Simulation summary

The (100) surface of ZrGeO4 (space group I-4m2) (7.7 Å film) was studied in PBE, where its theoretical energy gap equals 2.66 eV. Within PET-OMat-S (machine-learned potential), SrMg<sub>3</sub> (space group P6<sub>3</sub>/mmc, no. 194) is found to have a ΔH<sub>mix</sub> from the P63/mmc end members Sr and Mg of -8.284 meV/atom. Within PBE, a (10-10) slab of wurtzite AlN (space group P6<sub>3</sub>mc, no. 186) (film 5.4 angstroms in thickness) is found to have a mean distance to the closest neighbouring atom of 1.807 Å, a geometric slab thickness excluding atomic radii of 3.538 Å and a shortest interatomic distance d<sub>min</sub> of 1.784 Å. Within HSE06@PBE, KAgAlF<sub>5</sub> (space group Pmmm, no. 47) is found to have a theoretical energy gap of 5.27 eV. Within PBEsol, HfZr<sub>2</sub>GeO<sub>8</sub> (space group Pmmm, no. 47) is found to have an E<sub>f</sub> of -3.03 eV/atom. Within HSE06@PBE, a sheet of MoSeTe (space group P-3m1) (3 layers) is found to have a theoretical min. direct gap of 1.801 eV. Within RPBE, a (101) film of PdPt (about 11 Å thick ({111} on the underlying cubic axes), with Au for the outermost Pd) (remark: doubtful) is found to have an electronic density of states near the Fermi level (within about 0.2 eV) of 1.577 states/eV per atom. Within r2SCAN, Si<sub>6</sub>CN<sub>7</sub> (space group Pm, no. 6) (dopants far apart) is found to have a M<sub>tot</sub> per cell of 2 Bohr magnetons and a largest on-site spin moment of 0.389 Bohr magnetons. Within PBE, a (101) slab of RuNiSi<sub>4</sub> (space group P4/mmm, no. 123) (film 9.5 angstroms in thickness) is found to have an electronic density of states near the Fermi level (within about 0.2 eV) of 0.526 states/eV per atom. Within PBEsol, a neutral Ge vacancy in a sheet of GeBiSbTe4 (28-atom cell) (remark: doubtful) is found to have a M<sub>tot</sub> per cell of 0.003 Bohr magnetons. Within PBE, a sheet of Ga6Se5S (remark: doubtful) is found to have an E<sub>vac</sub> − E<sub>VBM</sub> of 5.86 eV. Within PBEsol, a 2D slab of GeSiO<sub>3</sub> is found to have a mean distance to the closest neighbouring atom of 1.825 Å, a separation of the outermost nuclei along the surface normal of 4.047 Å, a unit-cell parameter a of 4.659 Å and an average distance d<sub>avg</sub> from Si to the 6 nearest atoms of 1.787 Å. CdPb (space group R-3m, no. 166) was studied in LDA, where its electronic density of states near the Fermi level (within about 0.2 eV) equals 0.424 states/eV per atom. Within PBEsol, a (11-20) slab of Au<sub>2</sub>AgSn (space group P-6m2, no. 187) (film 4.2 angstroms in thickness) is found to have an E<sub>vac</sub> − E<sub>F</sub> of 4.47 eV. NiCuAl2 (space group P4/mmm) was studied in MACE-MPA-0 (machine-learned potential), where its atomic volume equals 12.5 Å3/atom. Ta<sub>3</sub>Sb (space group Pm-3n, no. 223) was studied in r2SCAN, where its E<sub>f</sub> equals -0.15 eV/atom.